DFT results

## Pt4In [Imma]
HSE06 results
heat of formation: -0.37 eV per atom

## Hf₂SrBaO₆ [#123]
PBEsol results
me*: 0.46 m0

## CaFeSb2 [P4/nmm], at 1 GPa
PBEsol+DMFT results
calculated VBM–CBM gap: 0.00 eV

## BaLa2Nb2O9 [I4/mmm]
rev-vdW-DF2 results
calculated VBM–CBM gap: 1.51 eV

## NpB₂C [#166]
PBEsol+SOC results
remark: doubtful
magnetic moment per atom: 0.54 Bohr magnetons per atom

## IrAu5 [Cmmm]
PBEsol results
volumetric mass density: 19.79 g cm⁻³
mean nearest-neighbor separation: 2.805 angstrom
lattice parameter along the a axis: 4.134 angstrom
b lattice parameter: 12.02 angstrom
unit-cell edge length c: 3.974 angstrom
mean distance d_avg of the 12 nearest atoms from the Au site: 2.859 angstrom

## AgLa₂LiO₂S₂ [#115]
PBEsol results
mean atomic volume: 17.5 Å³/atom

## MnTaVGe [#216]
SOGGA results
heat of formation: 0.01 eV per atom

## NiFe₇ [#47], under biaxial strain of -2.25% in the (001) plane
MACE-MPA-0 (machine-learned potential) results
ΔE vs. the undeformed cell: 14.65 meV per atom
direction-averaged in-plane stress σip (positive for tension): -9.118 GPa

## Mo5Ni2 [C2/m], at 9 GPa
PBEsol results
calculated VBM–CBM gap: 0.00 eV

## InZn₃Ca [#107], under biaxial strain of +2% in the (100) plane
LDA results
calculated VBM–CBM gap: 0.00 eV

## CuNi [#221]
r2SCAN results
magnetic moment per atom: 0.12 Bohr magnetons per atom

## TiNb4C4 [I4/m], +1% uniaxial strain along [110]
TPSS results
density of states N(E) averaged over approximately EF ± 0.2 eV: 0.477 states/eV per atom

## InPd4BiSb2 [Cc]
HSE06 results
density of states N(E) averaged over approximately EF ± 0.4 eV: 0.346 states/eV per atom

## Mg3SnSe2Te2 [R3m], -1.2% biaxial strain in the (11-20) plane
PBEsol results
ΔE vs. the undeformed cell: 2.319 meV per atom
direction-averaged in-plane stress σip (positive for tension): -1.267 GPa

## Ag₃Co₅ [#25]
OFR2 results
magnetic moment per atom: 1.13 Bohr magnetons per atom

## NaIF₆ [#166]
PBEsol results
heat of formation: -1.86 eV per atom

## Be₂Cd₃S₅ [#44], lattice parameters set to Cd₃Be₂Se₅ values
r2SCAN results
mean nearest-neighbor separation: 2.358 angstrom
average distance from the S site to the atoms in its nearest-neighbour shell: 2.278 angstrom

## GeI₃ [#148], at 2 GPa
MACE-MPA-0+D3(BJ) (machine-learned potential) results
mean atomic volume: 35.2 Å³/atom

## FrRb2NbTe4 [I-42m]
PBEsol results
mean atomic volume: 43.7 Å³/atom

## AlCo₅ [#123]
EAM (force field) results
remark: doubtful: it relaxed to a cell whose proportions differ from the given one's by over 8%
c44: 74.50 GPa
Voigt-Reuss-Hill Poisson ratio ν_VRH: 0.334
polycrystalline longitudinal sound velocity: 5.032 km/s
shear sound speed (polycrystalline): 2.515 km/s
Debye temperature from elastic wave velocities: 367.2 K

## InAgSiSe₄ [#82]
PET-OMAD-S (machine-learned potential) results
mean atomic volume: 24.9 Å³/atom

## Al₂TaHf₃C₂ [#164], ordered P3̄m1 structure with 17% unlike-atom pairs
PET-OMAD-S (machine-learned potential) results
shear modulus (VRH average): 94.20 GPa
isotropic Young's modulus in the Voigt–Reuss–Hill (VRH) scheme: 230.6 GPa
maximum zone-centre vibrational frequency of the computational cell: 631.1 1/cm
energy relative to the P3m1 ordering: 0.462 meV per atom
Voigt-Reuss-Hill Poisson ratio ν_VRH: 0.224
polycrystalline longitudinal sound velocity: 5.014 km/s

## Mg6TeSe5 [C2/m]
HSE06 results
calculated VBM–CBM gap: 1.71 eV